Calculated properties

Crystal	Space group	Theory	Mean distance between the niobium site and the 2 closest atoms [angstrom]
Nb6Si2BC	C2/m, No. 12	r2SCAN	2.229